Simulation summary

Within B3LYP-D4/C-PCM with 12 explicit outer waters, [Cu(NH3)3(H2O)3]3+ (solvent: water) (geometry: octahedral, multiplicity: 1) is found to have a mean coordination bond length ⟨Cu–NH3⟩ of 1.913 Å, a mean Cu–O(water) bond distance of 2.316 Å, a number of hydrogen bonds accepted from the solute by outer-shell water molecules of 13 and a number of hydrogen bonds donated to the solute by outer-shell water molecules of 2.